Calculated properties

With transition-state theory on optB88-vdW//r²SCAN+rVV10, we obtain for the reaction [C5H7O2]* + MoCl5 → Cl* + [C5H7O2]MoCl4* at a full inhibitor layer of acetylacetone (enol) (bound by Hacac + OH* → C5H7O2* + H2O; 3.1 per nm²), less one molecule per cell, on amorphous Ta₂O₅ with 4.7 OH/nm² (at a gas pressure of 10 Pa, in a 1.27 nm² simulation cell) (remark: not checked against measurements; in the adsorbed product the ligand only bridges to the surface; one patch of a glass that a learned potential made; the product can fall back, so it assumes a further step that takes 1 s; the slab has a lower form; with estimated vibrations) a log10 of the net rate per site in s⁻¹, ignoring competing reactions (550 °C) of -7.7.
Calculations on the reaction C5H14NSi* → CH2* + C4H12NSi* at a full inhibitor layer of (dimethylamino)trimethylsilane (bound by SiMe3(NMe2) → SiC5H14N* + ½ H2; 2.0 per nm²) on bare W(110) (1.48 nm² cell) with optB88-vdW//r²SCAN+rVV10 (remark: r2SCAN+rVV10 missed its lab check on layers' densities and losses; the products may lie far above their lowest places) yield a reaction energy (to the adsorbed products) of -0.12 eV.
With rev-vdW-DF2//r²SCAN+rVV10, we obtain for the reaction O-H* + Hf(NEtMe)4 → O-Hf(NEtMe)3* + HNEtMe (Hf(NEtMe)4 = tetrakis(ethylmethylamido)hafnium) on disordered RuO₂ adlayer on Ru(0001) with surface OH coverage of 3.8 per nm² (model of native RuOx on Ru) (slab cell with a surface area of 1.57 nm²) (remark: r2SCAN+rVV10 missed its lab check on barriers; a lower path may exist; a lower, reacted state exists; a structure isn't fully relaxed; includes a change of the surface's moments; includes a rearrangement of the surface; its electronic state is in doubt; one patch of a glass that a learned potential made) an activation barrier (from the adsorbed state) of -0.18 eV.
Calculations on the reaction Cl* + MoO2Cl2 → MoO2Cl3* (bound by one of its O in the place of that Cl) on chlorinated m-HfO₂(-111) (2.3 terminal Cl/nm², 6.9 bridging Cl/nm²) (at a gas pressure of 10 Pa, in a 1.31 nm² simulation cell) with transition-state theory on rev-vdW-DF2//r²SCAN+rVV10 (remark: this method missed its lab check on sticking probabilities; includes the strain of a crowded layer; the product can fall back, so it assumes a further step that takes 1 s) yield a log10 of the net rate per site in s⁻¹, ignoring competing reactions (150 °C) of -10.4, a log10 of the net rate per site in s⁻¹, ignoring competing reactions (250 °C) of -11.0, a log10 of the net rate per site in s⁻¹, ignoring competing reactions (350 °C) of -11.3 and a log10 of the net rate per site in s⁻¹, ignoring competing reactions (450 °C) of -11.6.
With transition-state theory on rev-vdW-DF2//r²SCAN+rVV10, we obtain for the reaction O-[C3H9Si]* + AlMe2(OiPr) → O-AlMe(OiPr)* + [C3H9Si]Me (AlMe2(OiPr) = isopropoxodimethylaluminium) at a full inhibitor layer of (dimethylamino)trimethylsilane (bound by SiMe3(NMe2) + H* → SiC3H9* + C2H7N; 2.7 per nm²) on amorphous Al₂O₃ with 7.2 OH/nm² (at a gas pressure of 10 Pa, in a 1.11 nm² simulation cell) (remark: not checked against measurements; one patch of a glass that a learned potential made; the slab has a lower form; with estimated vibrations) a log10 of the net rate per site in s⁻¹, ignoring competing reactions (150 °C) of -10.2, a log10 of the net rate per site in s⁻¹, ignoring competing reactions (250 °C) of -9.2 and a log10 of the net rate per site in s⁻¹, ignoring competing reactions (350 °C) of -8.4.
With transition-state theory on rev-vdW-DF2//r²SCAN+rVV10, we obtain for the reaction O-H* + Ru(tmm)(CO)3 → O-Ru(CO)3(tmm·H)* (Ru(tmm)(CO)3 = tricarbonyl(trimethylenemethane)ruthenium) at a full inhibitor layer of ethanol (bound by EtOH + OH* → C2H5O* + H2O; 3.4 per nm²) on amorphous MoO₃ with 4.1 OH/nm² (model of the native oxide on Mo) (at a gas pressure of 10 Pa, in a 1.46 nm² simulation cell) (remark: not checked against measurements; from a constrained structure, not a true saddle; one patch of a glass that a learned potential made; the product can fall back, so it assumes a further step that takes 1 s; with estimated vibrations) a log10 of the net rate per site in s⁻¹, ignoring competing reactions (150 °C) of -4.2, a log10 of the net rate per site in s⁻¹, ignoring competing reactions (250 °C) of -6.0 and a log10 of the net rate per site in s⁻¹, ignoring competing reactions (350 °C) of -7.1.
With transition-state theory on rev-vdW-DF2//r²SCAN+rVV10, we obtain for the reaction Ru(tmm)(CO)3 → C7H5O3Ru* + H* (by C-H scission; Ru(tmm)(CO)3 = tricarbonyl(trimethylenemethane)ruthenium) on bare Cu(110) (1.08 nm² cell, gas at 10 Pa) (remark: this method missed its lab check on sticking probabilities; a higher saddle may lie on the way; assumes that the H is carried off; the adsorbed molecule has a nearly broken bond; with estimated vibrations) a log10 of the net rate per site in s⁻¹, ignoring competing reactions (150 °C) of 1.2, a log10 of the net rate per site in s⁻¹, ignoring competing reactions (250 °C) of 3.5, a log10 of the net rate per site in s⁻¹, ignoring competing reactions (350 °C) of 4.1 and a log10 of the net rate per site in s⁻¹, ignoring competing reactions (450 °C) of 4.1.
With HSE06-D3(BJ)//r²SCAN+rVV10, we obtain for the reaction F* + Hf(MeCp)2Me(OMe) → OMe* + Hf(MeCp)2MeF (Hf(MeCp)2Me(OMe) = methoxo(methyl)bis(methylcyclopentadienyl)hafnium) on a-Si₃N₄ with 4.3 F/nm² and 4.3 NH/nm² (slab cell with a surface area of 1.16 nm²) (remark: r2SCAN+rVV10 missed its lab check on barriers; a higher saddle may lie on the way; its edge-sharing tetrahedra may be unusually reactive; one patch of a glass that a learned potential made; the slab has a lower form) an activation barrier (from the adsorbed state) of 1.14 eV and a transition-state energy (relative to the separated reactants) of -0.04 eV.
Calculations on the reaction O-[C6H11]* + Ru(EtCp)2 → O-Ru(EtCp)* + [C6H11]EtCp (Ru(EtCp)2 = bis(ethylcyclopentadienyl)ruthenium) at a full inhibitor layer of 3-hexyne (bound by hexyne + H* → C6H11*; 2.8 per nm²) on native cobalt oxide, modelled as wurtzite CoO(0001) with 5.7 bridging OH/nm² (at a gas pressure of 10 Pa, in a 1.40 nm² simulation cell) with transition-state theory on r²SCAN+rVV10 (remark: not checked against measurements; from a constrained structure, not a true saddle; with estimated vibrations) yield a log10 of the prefactor of the reaction from the adsorbed state in s⁻¹ (250 °C) of 13.3 and a log10 of the rate constant of the reaction from the adsorbed state in s⁻¹ (250 °C) of -46.3.
With transition-state theory on r²SCAN+rVV10 (no better than guessing on published processes), we obtain for the initial uptake of tetrakis(ethylmethylamido)hafnium with no inhibitor on Si(100)-(2×1):OH,H with one of each on every dimer and all OH on one side of the dimer row versus amorphous SiO₂, 4.1 OH/nm² (partial pressure of the precursor: 10 Pa) (remark: this method missed its lab check on sticking probabilities; first steps on ideal surfaces, not a film's selectivity; one patch of a glass that a learned potential made; the slab has a lower form; this approach missed its lab check on selectivity; uptake on SiO2 may be too high; uptake on hydroxylated Si may be too high) a log10 of the uptake rate on hydroxylated Si over that on SiO2 (150 °C) of 0.0, a log10 of the uptake rate on hydroxylated Si over that on SiO2 (250 °C) of 0.0 and a log10 of the uptake rate on hydroxylated Si over that on SiO2 (350 °C) of 0.0.
With optB88-vdW//r²SCAN+rVV10, we obtain for the reaction [C2H3O2]* + Ru(cymene)(chd) → [C2H3O2]Ru(cymene)* + chd (Ru(cymene)(chd) = (1,3-cyclohexadiene)(p-cymene)ruthenium) at a full inhibitor layer of acetic acid (bound by AcOH → C2H3O2* + ½ H2; 5.6 per nm²), less one molecule per cell, on clean (100)-oriented TiN surface (slab cell with a surface area of 1.78 nm²) (remark: not checked against measurements; a spectator ligand has slipped on or left its metal) a reaction energy (from the separated reactants to the separated products) of 2.20 eV.
With transition-state theory on optB88-vdW//r²SCAN+rVV10, we obtain for the reaction O-H* + Ir(MeCp)(chd) → O-Ir(chd)* + MeCpH (Ir(MeCp)(chd) = (1,3-cyclohexadiene)(methylcyclopentadienyl)iridium) at a full inhibitor layer of (dimethylamino)trimethylsilane (bound by SiMe3(NMe2) + H* → SiC3H9* + C2H7N; 2.8 per nm²), less one molecule per cell, on amorphous SiO₂ with 4.1 OH/nm² (at a gas pressure of 10 Pa, in a 1.45 nm² simulation cell) (remark: not checked against measurements; one patch of a glass that a learned potential made; the slab has a lower form; with estimated vibrations) a Arrhenius activation energy of the reaction from the adsorbed state (250 °C) of 1.71 eV, a log10 of the rate constant of the reaction from the adsorbed state in s⁻¹ (250 °C) of -3.0, a log10 of the reverse rate constant in s⁻¹ (250 °C) of 8.1, a log10 of the rate constant of desorption of the gaseous product in s⁻¹ (250 °C) of 12.3 and a log10 of the reaction probability per collision (250 °C) of -13.3.
Calculations on tricarbonyl(trimethylenemethane)ruthenium adsorbed on a full inhibitor layer of butanethiol (bound by BuSH → C4H9S* + H*; 2.5 per nm²) on clean (100)-oriented TiC surface (slab cell with a surface area of 1.21 nm²) with rev-vdW-DF2//r²SCAN+rVV10 (remark: not checked against measurements) yield a molecular adsorption energy (negative if bound) of -0.52 eV.
With transition-state theory on optB88-vdW//r²SCAN+rVV10, we obtain for the reaction MoO2Cl2 → MoO2Cl* + Cl* on Co(0001) with 1 ML of H in fcc hollow sites (at a gas pressure of 10 Pa, in a 0.84 nm² simulation cell) (remark: r2SCAN+rVV10 missed its lab check on sticking probabilities; an unconfirmed saddle; another reaction may be faster; with estimated vibrations) a Arrhenius activation energy of the reaction from the adsorbed state (250 °C) of 1.55 eV, a log10 of the rate constant of the reaction from the adsorbed state in s⁻¹ (250 °C) of -2.0, a log10 of the reverse rate constant in s⁻¹ (250 °C) of 11.2 and a log10 of the forward rate per site in s⁻¹, ignoring the reverse reaction (250 °C) of -10.1.
With transition-state theory on optB88-vdW//r²SCAN+rVV10, we obtain for the reaction C3H7Si* → C3H7* + Si* at a full inhibitor layer of trichloro(propyl)silane (bound by Si(nPr)Cl3 → SiC3H7* + 3 Cl*; 2.0 per nm²) on Mo(110) (clean surface) (slab cell with a surface area of 1.54 nm²) (remark: r2SCAN+rVV10 missed its lab check on layers' densities and losses; other bonds change too; the products may lie far above their lowest places; with estimated vibrations) a log10 of the reverse rate constant in s⁻¹ (250 °C) of 8.4.
Calculations on MoO2Cl2 adsorbed on a full inhibitor layer of butanethiol (bound by BuSH + NH2* → C4H9S* + NH3; 3.4 per nm²), less one molecule per cell, on Si(100)-(2×1), with one NH2 and one H on each dimer, and every NH2 on the same side of the row (1.18 nm² cell, gas at 10 Pa) with transition-state theory on HSE06-D3(BJ)//r²SCAN+rVV10 (remark: not checked against measurements; with estimated vibrations) yield a log10 of the equilibrium fractional coverage by the intact molecule, ignoring reactions (400 °C) of -2.4.
Calculations on the initial uptake of bis(acetylacetonato)dicarbonylruthenium with no inhibitor on bare Mo(110) vs. a-SiO₂ (4.1 OH/nm²) (partial pressure of the precursor: 10 Pa) with transition-state theory on rev-vdW-DF2//r²SCAN+rVV10 (no better than guessing on published processes) (remark: this method missed its lab check on sticking probabilities; first steps on ideal surfaces, not a film's selectivity; one patch of a glass that a learned potential made; the limits are for a further step that takes 1 s or no time; the slab has a lower form; this approach missed its lab check on selectivity; uptake on Mo(110) may be too high; uptake on SiO2 is rough) yield a lower limit of log10 of the uptake rate on Mo(110) over that on SiO2 (150 °C) of 6.8 and a upper limit of log10 of the uptake rate on Mo(110) over that on SiO2 (150 °C) of 12.8.
With transition-state theory on optB88-vdW//r²SCAN+rVV10, we obtain for the reaction C7H18NSi* → CH2* + C6H16NSi* at a full inhibitor layer of (diethylamino)trimethylsilane (bound by SiMe3(NEt2) → SiC7H18N* + ½ H2; 1.9 per nm²) on bare Ru(0001) (1.57 nm² cell) (remark: r2SCAN+rVV10 missed its lab check on layers' densities and losses; the products may lie far above their lowest places; with estimated vibrations) a log10 of the reverse rate constant in s⁻¹ (250 °C) of 9.9.
Calculations on H2 adsorbed on amorphous WO3 with 4.1 OH per nm² (a model of tungsten's native oxide), carrying the product of O-H* + MoCp2H2 → O-MoH2(C5H5)* + CpH (slab cell with a surface area of 1.46 nm²) with r²SCAN+rVV10 (remark: one patch of a glass that a learned potential made) yield a shortest distance from the molecule's H to the surface's H of 2.00 Å and a net Bader charge of the adsorbed molecule of 0.01 e.